Simulation summary

With HSE, we obtain for MnSr₂TeO₆ in Fm3̄m, No. 225 a maximum atomic magnetic moment μ_max of 4.16 μB, a magnetization of 0.00 T and a ferromagnetic stabilization energy relative to the lowest competing magnetic order of -31.8 meV per magnetic atom.

Calculations on Ca₃AsCl₃ in Pm3̄m, No. 221 with HSE yield a theoretical band gap of 2.73 eV.

Calculations on BiOHF₂ in P2₁2₁2₁, No. 19 with the learned potential PET-MAD, at its own relaxed structure and not DFT's yield a volume V from ML-potential-only geometry optimization of 11.97 A^3/atom, a formation energy of the structure optimised solely with a machine-learnt potential of -1.943 eV atom⁻¹ and an energy above hull after MLIP-only relaxation of 22 meV/atom.

With GGA-PBE, we obtain for Cu3SnSe2S2 in Pmn21 a mean atomic volume of 21.4 A^3/atom.

Calculations on LiBiCuO4 in Imma with r²SCAN yield a mean atomic volume of 12.3 A^3/atom.

Calculations on VCsI₃ in P6₃/mmc, No. 194 with HSE yield a theoretical Eg^dir of 3.80 eV.

With r²SCAN, we obtain for Os₂YbSi₂ in I4/mmm, No. 139 a theoretical band gap of 0.00 eV.

Calculations on KRhF7 in R3 with r²SCAN yield a ΔHf of -1.77 eV atom⁻¹.

Calculations on ReRuBe2Si2 in P4mm with GGA-PBE yield a total magnetic moment per atom of 0.00 μB/atom.

With r2SCAN+rVV10, we obtain for Cs2NaGdBr6 in Fm-3m a mean atomic volume of 35.7 A^3/atom.

With r2SCAN+U, we obtain for Co2TcO4 in Imm2 a total magnetic moment per atom of 0.00 μB/atom.

With r²SCAN, we obtain for RuAs₂Te in P1̄, No. 2 a theoretical band gap of 0.19 eV.

Calculations on Al₄InP₅ in I4̄, No. 82 with r²SCAN yield a mean atomic volume of 21.4 A^3/atom.

Calculations on Ru₄WLaGe₃ in I4mm, No. 107 with r²SCAN yield a ΔHf of -0.46 eV atom⁻¹.

With HSE, we obtain for LaAsF₈ in C2/c, No. 15 a theoretical band gap of 7.51 eV.

Calculations on Sn₂K₂S₅ in C2/c, No. 15 with GGA-PBE yield a ΔHf of -0.77 eV atom⁻¹.